Calculated properties

MoSSe/MoSi2N4 bilayer | HSE06 with r²SCAN's spin-orbit shift | computed lower sheet's gap 2.40 eV | computed upper sheet's gap 1.94 eV
PtTeSe/SnS bilayer | HSE06 with r²SCAN's spin-orbit shift | computed lower sheet's gap 2.13 eV | computed upper sheet's gap 1.13 eV
HfNBr/HfNI bilayer | HSE06 with r²SCAN's spin-orbit shift | computed lower sheet's gap 1.37 eV | computed upper sheet's gap 2.97 eV